Computed values

Formula, Case, Method, Remark, Isotropic ¹⁷O hyperfine coupling a [MHz], Axial ¹⁷O hyperfine coupling b (A∥ = a + 2b) [MHz], Quadrupole coupling eQVzz/h of ¹⁷O [MHz], Net spin on the atom (in its Voronoi cell) [electrons]
monoclinic hafnium dioxide, "nearest-neighbor C_O–Sc_Hf pair, charge 0, spin 1/2, on the O site with 3 Hf at a mean 2.08 Å, about C1 symmetry, nucleus: O with 3 Hf at 2.04 to 2.11 Å, 2.73 Å from the atom with the most spin", PBEsol on HSE06 geometries, -, -10.3, -6.72, 0.74, 0.045
m-zirconium oxide, "nearest-neighbor Y_Zr–H_i pair, charge +1, spin 1/2, about C1 symmetry, nucleus: O with 3 Zr at 2.06 to 2.14 Å, 4.96 Å from the atom with the most spin", PBEsol on HSE06 geometries, "a lower, rearranged state exists", -2.90, -6.89, 0.90, 0.044